Computed values

| compound | case | method | remark | ΔVL on adsorption with respect to the adsorbate-free substrate [eV] |
|---|---|---|---|---|
| α-cristobalite SiO2(101) slab with single (Q3) silanols at a coverage of 4.9 nm⁻² | adsorbed product of the step O-HfI3* + NH3 → O-HfI2(NH2)* + HI (earlier: HfI4 binds at O-H and loses I as HI), coverage 0.61 per nm² | r2SCAN on r2SCAN+rVV10 geometries | the product may have lower forms | 0.17 |